Simulation summary

hexagonal RuB (P-6m2), (11-20) in-plane biaxial strain of +3.6%, no out-of-plane cell relaxation by r²SCAN (remark: without LO-TO splitting) -> highest optical phonon frequency at Γ 477 1/cm
trigonal Zn3SnSe3Te (P3m1) by DFT-LDA (remark: doubtful: the gap is so narrow that the bands may be inverted) -> direction-averaged hole mass m_h (harmonic mean) 0.192 m₀
tetragonal ZnMgNa2As2 (P-4m2) by GGA-PBEsol -> formation energy -0.37 eV/atom
monoclinic Ga2Ag2GeO6 (C2/m) by MACE-MPA-0+D3(BJ) (machine-learned potential) -> formation energy -1.48 eV/atom
cubic SnK2H6 (Fm-3m) by RPA@r2SCAN -> formation energy -0.02 eV/atom
cubic PdPtHfMg (F-43m) by r2SCAN+D3(BJ)-ATM -> formation energy -0.92 eV/atom
orthorhombic CuBa2O3 (Immm) by optB88-vdW -> electronic density of states near the Fermi level (within about 0.2 eV) 0.127 states/eV per atom
Tl2CdZnF6 (Fm-3m) by r²SCAN (remark: without LO-TO splitting) -> highest optical phonon frequency at Γ 498 1/cm